Crystal & Case & Theory & Remark & Result \\
\hline
substitutional palladium on an tantalum site in a-Ta$_{2}$N & unweighted average over sites & r2SCAN & not checked against measurements; a learned potential made the glass & E$_{sub}$ (vs. bulk Pd and bulk Ta) 1.23 eV \\
Ga in place of one Si atom in the top plane of the Co/Si-terminated CoSi(100) surface & - & rev-vdW-DF2 & this method missed its lab check on pure metals; the clean slab may be magnetic & energy change on replacing one silicon atom with gallium drawn from gaseous GaH$_{3}$ less 3/2 H$_{2}$, the removed atom going to solid silicon -1.18 eV \\
W in place of one Rh atom 0.2 Å below the Al/Rh-terminated RhAl(110) surface & - & rev-vdW-DF2 & this method missed its lab check on pure metals & energy to replace one rhodium atom with tungsten using the elemental solids as reservoirs 3.55 eV; ΔE$_{seg}$ (this site minus the equivalent site at 4.3 Å depth) 0.08 eV \\
Al in place of one Mo atom 2.5 Å below the Mo(111) surface & - & r2SCAN+rVV10 on rescaled rev-vdW-DF2 geometries & the same calculation in rev-vdW-DF2 missed its lab check on pure metals & energy to replace one molybdenum atom with aluminum using the elemental solids as reservoirs -0.11 eV; ΔE$_{seg}$ (this site minus the equivalent site at 5.2 Å depth) 0.00 eV \\
Cu in place of one Si atom in the top plane of the Ru/Si-terminated CsCl-type RuSi(110) surface & - & r2SCAN+rVV10 on rescaled rev-vdW-DF2 geometries & the same calculation in rev-vdW-DF2 missed its lab check on pure metals & energy to replace one silicon atom with copper using the elemental solids as reservoirs 1.52 eV; ΔE$_{seg}$ (this site minus the equivalent site at 4.2 Å depth) 0.08 eV \\
Ti_Ir defect 1.8 Å below the Ir(100) surface & - & RPBE on rescaled rev-vdW-DF2 geometries & the same calculation in rev-vdW-DF2 missed its lab check on pure metals; the real surface reconstructs, unlike this one & energy to replace one iridium atom with titanium using the elemental solids as reservoirs -2.77 eV; ΔE$_{seg}$ (this site minus the equivalent site at 3.8 Å depth) -0.45 eV \\
Au on Ru's site in amorphous Ru50Ta50 & mean over sites & r2SCAN & not checked against measurements; a learned potential made the glass; only 2 sites gave a value & E$_{sub}$ (vs. bulk Au and bulk Ru) 0.55 eV \\
Sn_Ru defect 3.0 Å below the Ru(10-10) surface & - & BEEF-vdW on rescaled rev-vdW-DF2 geometries & the same calculation in rev-vdW-DF2 missed its lab check on pure metals & energy change on replacing one ruthenium atom with tin (source: solid α-tin, sink: solid ruthenium) 0.88 eV; ΔE$_{seg}$ (this site minus the equivalent site at 4.6 Å depth) 0.14 eV \\
Nb substituting for one Ti atom at a depth of 4.7 Å in Si-terminated C54 TiSi$_{2}$(111) & a < b < c setting & r2SCAN+rVV10 on rescaled rev-vdW-DF2 geometries & the same calculation in rev-vdW-DF2 missed its lab check on pure metals; the clean surface is partly reconstructed; run without spin, though it may be magnetic & energy to replace one titanium atom with niobium using the elemental solids as reservoirs 0.03 eV \\
CoAl(110) slab with one P atom substituted at the Co site 4.1 Å below its Al/Co-terminated surface & - & rev-vdW-DF2 & this method missed its lab check on pure metals & ΔE for host + PH$_{3}$(g) → host with P replacing one Co + 3/2 H$_{2}$(g) + Co(s, ferromagnetic) 2.07 eV \\
ferromagnetic Ni(111) with one Ni atom at a depth of 2.0 Å replaced by In & - & rev-vdW-DF2 & this method missed its lab check on pure metals & ΔE for host + InH$_{3}$(g) → host with In replacing one Ni + 3/2 H$_{2}$(g) + Ni(s, ferromagnetic) -1.77 eV; ΔE$_{seg}$ (this site minus the equivalent site at 4.0 Å depth) -0.05 eV \\
Al$_{3}$Sc(111) slab with one S atom substituted at the Sc site 0.2 Å below its Al/Sc-terminated surface & off-site relaxation of S & BEEF-vdW on rescaled rev-vdW-DF2 geometries & the same calculation in rev-vdW-DF2 missed its lab check on pure metals & substitutional formation energy E$_{f}$ (μ_S from gaseous H$_{2}$S minus H$_{2}$, μ_Sc from bulk solid Sc) 0.70 eV; ΔE$_{seg}$ (this site minus the equivalent site at 4.9 Å depth) -1.94 eV \\
substitutional ruthenium on an tantalum site in a-Ta$_{4}$N$_{5}$ & unweighted average over sites & r2SCAN & not checked against measurements; a learned potential made the glass & E$_{sub}$ (vs. bulk Ru and bulk Ta) 2.09 eV \\
platinum replacing one host atom in the outermost plane of the palladium (100) surface & - & r2SCAN+rVV10 on rescaled rev-vdW-DF2 geometries & the same calculation in rev-vdW-DF2 missed its lab check on pure metals & energy to replace one palladium atom with platinum using the elemental solids as reservoirs 0.07 eV; ΔE$_{seg}$ (this site minus the equivalent site at 3.9 Å depth) 0.19 eV \\
N_Cu defect 4.1 Å below the Cu(111) surface & off-site relaxation of N & rev-vdW-DF2 & this method missed its lab check on pure metals & energy change on replacing one copper atom with nitrogen drawn from gaseous NH$_{3}$ less 3/2 H$_{2}$, the removed atom going to solid copper 3.45 eV \\
substitutional Cu on one Si site 3.2 Å below the Si-terminated Mo$_{3}$Si(110) surface & - & BEEF-vdW on rescaled rev-vdW-DF2 geometries & the same calculation in rev-vdW-DF2 missed its lab check on pure metals & energy to replace one silicon atom with copper using the elemental solids as reservoirs 1.49 eV \\